First-principles data

* gaseous Co(dmamp)2, dmamp: 1-dimethylamino-2-methyl-2-propoxo: PBE0-D3(BJ) dipole moment 0.05 D, orbital energy of the HOMO -5.17 eV, calculated frontier orbital energy gap 4.92 eV, E_ZPVE 1057.5 kJ/mol, standard-state entropy at 298 K 597 J/(mol K), wavenumber of the strongest IR-active mode in the harmonic approximation 3014 cm⁻¹
* free pair of neutral sulfur and krypton atoms, lowest electronic state found, positive if the Kr end is positive: scalar-relativistic r2SCAN dipole moment with the atoms 0.5 Å apart 0.68 D, dipole moment with the atoms 0.6 Å apart 1.97 D, dipole moment with the atoms 0.7 Å apart 2.32 D, dipole moment with the atoms 0.8 Å apart 2.27 D, dipole moment with the atoms 0.9 Å apart 1.72 D, dipole moment with the atoms 1 Å apart 1.59 D
* gaseous Zn(NCO)2: PBE0-D3(BJ) dipole moment 0.61 D, orbital energy of the HOMO -8.57 eV, calculated frontier orbital energy gap 7.11 eV, E_ZPVE 70.1 kJ/mol, standard-state entropy at 298 K 365 J/(mol K), wavenumber of the strongest IR-active mode in the harmonic approximation 2362 cm⁻¹
* gaseous SiH2(NMe3), name: dihydrido(trimethylamine)silicon: ωB97M-V without VV10//ωB97X-D3(BJ) dipole moment 5.19 D
* gaseous Ni(C12H28NP2SeTe)2 (C12H28NP2SeTe has SMILES CC(C)P(=[Se])(N=P([Te-])(C(C)C)C(C)C)C(C)C), from the crystal with space group P-1, 1 formula unit per primitive cell: rev-vdW-DF2 dipole moment 0.00 D, lowest harmonic vibrational frequency 8 cm⁻¹, average nickel–selenium bond length 2.339 angstrom, average nickel–tellurium bond length 2.513 angstrom
* an isolated pair of neutral Pd and Os atoms, lowest electronic state found, positive if the Os end is positive: scalar-relativistic r2SCAN dipole moment with the atoms 0.9 Å apart 1.04 D, dipole moment with the atoms 1 Å apart 0.88 D, dipole moment with the atoms 1.1 Å apart 0.21 D, dipole moment with the atoms 1.2 Å apart 0.27 D, dipole moment with the atoms 1.3 Å apart 0.68 D, dipole moment with the atoms 1.4 Å apart 0.61 D
* gaseous EtCOMe, name: 2-butanone: ωB97M-V without VV10//ωB97X-D3(BJ) dipole moment 2.92 D, isotropic static electronic polarizability 8.09 Å3
* gaseous LiCp, name: (cyclopentadienyl)lithium: ωB97M-V without VV10//ωB97X-D3(BJ) dipole moment 3.87 D
* gaseous MoO(OH)Cl3: ωB97X-D3(BJ) dipole moment 2.53 D
* free pair of neutral sodium and vanadium atoms, lowest electronic state found, positive if the V end is positive: scalar-relativistic r2SCAN dipole moment with the atoms 1.6 Å apart -0.52 D, dipole moment with the atoms 1.8 Å apart -0.79 D, dipole moment with the atoms 2 Å apart -1.70 D, dipole moment with the atoms 2.2 Å apart -1.69 D, dipole moment with the atoms 2.4 Å apart -1.71 D, dipole moment with the atoms 2.6 Å apart -1.81 D
* gaseous RuHCl3, name: trichlorohydridoruthenium: ωB97M-V without VV10//ωB97X-D3(BJ) (remark: a ground state's spin is unsure) dipole moment 0.06 D
* gaseous Al(CH3CH(CH3)O)(CH3)(NH2): ωB97X-D3(BJ) dipole moment 1.42 D
* gaseous V(O)Me2, name: dimethyloxovanadium: ωB97M-V without VV10//ωB97X-D3(BJ) dipole moment 3.07 D
* an isolated pair of neutral Na and Cd atoms, lowest electronic state found, positive if the Cd end is positive: scalar-relativistic r2SCAN dipole moment with the atoms 1.1 Å apart -2.96 D, dipole moment with the atoms 1.2 Å apart -3.22 D, dipole moment with the atoms 1.3 Å apart -3.32 D, dipole moment with the atoms 1.4 Å apart -3.41 D, dipole moment with the atoms 1.5 Å apart -3.50 D, dipole moment with the atoms 1.6 Å apart 0.42 D
* gaseous In(iPr)3: PBE0-D3(BJ) dipole moment 0.42 D, orbital energy of the HOMO -6.06 eV, calculated frontier orbital energy gap 4.99 eV, E_ZPVE 727.5 kJ/mol, standard-state entropy at 298 K 549 J/(mol K), wavenumber of the strongest IR-active mode in the harmonic approximation 3000 cm⁻¹
* gaseous CrO2Me2, name: dimethyldioxochromium: ωB97M-V without VV10//ωB97X-D3(BJ) dipole moment 3.05 D
* gaseous ZrF4, name: zirconium tetrafluoride: ωB97M-V without VV10//ωB97X-D3(BJ) dipole moment 0.00 D
* gaseous PbEt3: PBE0-D3(BJ) dipole moment 0.28 D, orbital energy of the HOMO -5.17 eV, calculated frontier orbital energy gap 2.45 eV, E_ZPVE 505.7 kJ/mol, standard-state entropy at 298 K 469 J/(mol K), wavenumber of the strongest IR-active mode in the harmonic approximation 3021 cm⁻¹
* gaseous ReO2(OMe), name: methoxodioxorhenium: ωB97M-V without VV10//ωB97X-D3(BJ) dipole moment 4.97 D
* gaseous Sc(MeCp)3: PBE0-D3(BJ) electric dipole moment 0.27 D, E(HOMO) -5.18 eV, calculated HOMO-LUMO gap (E_LUMO − E_HOMO) 3.86 eV, zero-point energy, E_ZPE 880.9 kJ/mol, Sm° (T = 298 K) 585 J/(mol K)
* gaseous C8H12Si (SMILES C=C[Si](C=C)(C=C)C=C), from the crystal with space group Pbca, 8 formula units per primitive cell: rev-vdW-DF2 dipole moment 0.24 D, lowest harmonic vibrational frequency 54 cm⁻¹, average silicon–carbon bond length 1.873 angstrom
* gaseous MoO2BrCl: ωB97X-D3(BJ) dipole moment 1.15 D
* gaseous IrCp(C4H6), C4H6: butadiene: PBE0-D3(BJ) dipole moment 1.33 D, orbital energy of the HOMO -5.72 eV, calculated frontier orbital energy gap 5.54 eV, E_ZPVE 455.9 kJ/mol, standard-state entropy at 298 K 388 J/(mol K), wavenumber of the strongest IR-active mode in the harmonic approximation 3118 cm⁻¹
* free pair of neutral tin and antimony atoms, lowest electronic state found, positive if the Sb end is positive: scalar-relativistic r2SCAN dipole moment with the atoms 0.35 Å apart -0.24 D, dipole moment with the atoms 0.4 Å apart -0.29 D, dipole moment with the atoms 0.45 Å apart -0.34 D, dipole moment with the atoms 0.5 Å apart -0.36 D, dipole moment with the atoms 0.6 Å apart -0.31 D, dipole moment with the atoms 0.7 Å apart 0.44 D
* gaseous Y(hmds)3, hmds: bis(trimethylsilyl)amido: PBE0-D3(BJ) dipole moment 3.09 D, orbital energy of the HOMO -6.51 eV, calculated frontier orbital energy gap 5.95 eV, E_ZPVE 1800.0 kJ/mol, standard-state entropy at 298 K 1129 J/(mol K), wavenumber of the strongest IR-active mode in the harmonic approximation 1019 cm⁻¹
* gaseous NbPhF4: PBE0-D3(BJ) dipole moment 3.00 D, orbital energy of the HOMO -7.91 eV, calculated frontier orbital energy gap 4.97 eV, E_ZPVE 262.4 kJ/mol, standard-state entropy at 298 K 435 J/(mol K), wavenumber of the strongest IR-active mode in the harmonic approximation 724 cm⁻¹
* an isolated pair of neutral Sc and Tc atoms, lowest electronic state found, positive if the Tc end is positive: scalar-relativistic r2SCAN dipole moment with the atoms 2 Å apart -1.89 D
* gaseous Zn(OH)(iPr-amd), name: (N,N'-diisopropylacetamidinato)(hydroxo)zinc: ωB97M-V without VV10//ωB97X-D3(BJ) dipole moment 4.35 D
* gaseous GaMe2(NHMe): PBE0-D3(BJ) dipole moment 0.18 D, orbital energy of the HOMO -6.37 eV, calculated frontier orbital energy gap 6.03 eV, E_ZPVE 329.7 kJ/mol, standard-state entropy at 298 K 393 J/(mol K), wavenumber of the strongest IR-active mode in the harmonic approximation 2995 cm⁻¹
* gaseous SiBr3SiBrCl2: ωB97X-D3(BJ) dipole moment 0.14 D
* gaseous Cd(OEt)2: PBE0-D3(BJ) dipole moment 1.76 D, orbital energy of the HOMO -7.12 eV, calculated frontier orbital energy gap 5.97 eV, E_ZPVE 364.2 kJ/mol, standard-state entropy at 298 K 425 J/(mol K), wavenumber of the strongest IR-active mode in the harmonic approximation 1150 cm⁻¹
* gaseous Al(CH2CHCH2)(CH3)2: ωB97X-D3(BJ) dipole moment 0.70 D